We ran r2SCAN on ZrSi2 (Cmcm) (C49 structure, axes c < a < b, in shear on (010) along [001], other stresses relaxed) and found that its min. Zr-Si distance at max. stress (neighbors defined at zero strain) is 2.63 angstrom, its maximum Zr–Si bond length at peak stress (bonds as defined in the unstrained crystal) is 3.23 angstrom, its d_min(Si–Si) at peak stress (neighbor pairs of the unstrained lattice) is 2.28 angstrom and its maximum Si-Si distance at maximum stress among pairs that are neighbors at zero strain is 2.62 angstrom.